Compound, Space group, Method, Total magnetic moment per atom [Bohr magnetons per atom]
Ga4Sb2S9, P21/m, r2SCAN+rVV10, 0.0
Nb5Se2, I4/mmm, r2SCAN+D4, 0.0
ordered CuIn0.5Ga0.5S2, "I-4, tetragonal", r²SCAN, 0.0
Sr2PdAl, R3m, optB86b-vdW, 0.0